Computed values

Formula; Method; Remark; Result
Dy2O3(110)/Y2O3(110) stack; r²SCAN+rVV10; -; "work of separation 3.09 J/m²; shortest distance across 2.24 Å; interface dipole -0.10 eV"
monoclinic Ga2O3(100)/La2Pd2O5(110) stack; r²SCAN+rVV10; -; "work of separation 1.19 J/m²; shortest distance across 1.87 Å; interface dipole 1.02 eV"
Ta(110)/RuO2(110) stack; r²SCAN+rVV10; -; "work of separation 4.81 J/m²; shortest distance across 1.88 Å; contact potential -0.44 eV"
BaCl2(001)/BeO(10-10) stack; r²SCAN+rVV10; -; "work of separation 0.52 J/m²; shortest distance across 2.15 Å; interface dipole -0.71 eV"
La2SiO5(10-1)/hexagonal MoTe2(0001) stack; r²SCAN+rVV10; -; "work of separation 0.37 J/m²; shortest distance across 3.07 Å; interface dipole -0.02 eV"
ScS(100)/MoB(001) stack; r²SCAN+rVV10; -; "work of separation 1.83 J/m²; shortest distance across 2.34 Å; contact potential -1.91 eV"
Rh(111) deposited on ZrO2(001) (baddeleyite type); r²SCAN+rVV10; this method failed a lab check: a work of adhesion's change between two substrates; "work of separation 1.58 J/m²; work of adhesion (at most twice the metal's surface energy) 1.58 J/m²; contact angle 114 degrees"
HfIr3(111)/SrSb2O6(11-20) stack; r²SCAN+rVV10; this method failed a lab check: work of separation; work of separation 2.88 J/m²
hexagonal ZnS(10-10) [4H polytype]/cubic GeTe(111) stack; r²SCAN+rVV10; -; "work of separation 0.45 J/m²; shortest distance across 2.42 Å; interface dipole 0.72 eV"
TaNi2(110)/AlAs(110) stack; r²SCAN+rVV10; this method failed a lab check: work of separation; work of separation 2.37 J/m²
BeTe(110)/CaMg2N2(10-11) stack; r²SCAN+rVV10; -; "work of separation 0.54 J/m²; shortest distance across 1.55 Å; interface dipole 1.10 eV"
TiAlN2(001) [rock salt (100)]/WC(10-10) stack; r²SCAN+rVV10; -; "work of separation 4.64 J/m²; shortest distance across 2.26 Å; contact potential -3.77 eV"
YInO3(10-10)/PbSe(100) stack; r²SCAN+rVV10; -; "work of separation 1.23 J/m²; shortest distance across 2.34 Å; interface dipole -0.81 eV"
Cu3NbSe4(110)/WSe2(0001) stack; r²SCAN+rVV10; -; "work of separation 0.33 J/m²; shortest distance across 2.37 Å; interface dipole 0.55 eV"
R-3m TlSbTe2(01-12) on Pnma MoO3(100); r²SCAN+rVV10; -; "work of separation 0.33 J/m²; shortest distance across 2.88 Å; interface dipole -1.76 eV"
Pm-3m YbPd(110) on P-43m Cu3TaSe4(110); r²SCAN+rVV10; this method failed a lab check: work of separation; work of separation 1.40 J/m²
P-421m BaTe3(001) on I-42d CaGeN2(001); r²SCAN+rVV10; -; "work of separation 1.19 J/m²; shortest distance across 2.08 Å; interface dipole 0.91 eV"
Cu(111) deposited on TaN-terminated ε-Fe2N-structured Ta2N(11−21); r²SCAN+rVV10; -; "work of separation 3.40 J/m²; work of adhesion (at most twice the metal's surface energy) 3.40 J/m²; contact angle 33 degrees; spacing 2.17 Å"
NbC(100)/InGaZnO4(11-20) stack; r²SCAN+rVV10; this method failed a lab check: work of separation; work of separation 1.63 J/m²
Cu(100)/CaSO4(010) stack; r²SCAN+rVV10; this method failed a lab check: work of separation; work of separation 0.40 J/m²
TiO(201)/PdTe(10-10) stack; r²SCAN+rVV10; -; "work of separation 2.03 J/m²; shortest distance across 2.51 Å; contact potential -2.01 eV"
cubic CdS(110)/La2SiO5(10-1) stack; r²SCAN+rVV10; -; "work of separation 0.83 J/m²; shortest distance across 2.28 Å; interface dipole 1.21 eV"
PbSe(110)/La2Zr2O7(110) stack; r²SCAN+rVV10; -; "work of separation 0.45 J/m²; shortest distance across 2.29 Å; interface dipole 0.61 eV"
Fm-3m TbN(100) on Pnma CaH2(100); r²SCAN+rVV10; -; "work of separation 1.33 J/m²; shortest distance across 2.22 Å; interface dipole -0.84 eV"
Sr(111) deposited on C(111) (diamond type); r²SCAN+rVV10; this method failed its lab check; "work of separation 1.53 J/m²; work of adhesion (at most twice the metal's surface energy) 0.86 J/m²; contact angle 0 degrees"
Nb5B6(010)/Hf3Ge2(100) stack; r²SCAN+rVV10; -; "work of separation 4.31 J/m²; shortest distance across 2.55 Å; contact potential 0.65 eV"
InSb(110)/GaP(110) stack; r²SCAN+rVV10; -; "work of separation 0.87 J/m²; shortest distance across 2.51 Å; interface dipole -0.62 eV"
I4/mmm SnF4(001) on P-4m2 Ga2AsP(001) [zincblende (100)]; r²SCAN+rVV10; -; "work of separation 0.57 J/m²; shortest distance across 2.08 Å; interface dipole 1.77 eV"
Nb3Sn(100)/LaMg(100) stack; r²SCAN+rVV10; -; "work of separation 2.47 J/m²; shortest distance across 2.64 Å; contact potential 1.17 eV"
R-3c Ni3C(10-14) on Pnma Np(001); r²SCAN+rVV10; -; "work of separation 4.37 J/m²; shortest distance across 2.34 Å; contact potential 1.08 eV"
GdTaO4(11-1)/Rb2S5(001) stack; r²SCAN+rVV10; -; "work of separation 0.47 J/m²; shortest distance across 2.86 Å; interface dipole 0.78 eV"
WN(10-10)/SrF2(111) stack; r²SCAN+rVV10; this method failed a lab check: work of separation; work of separation 0.62 J/m²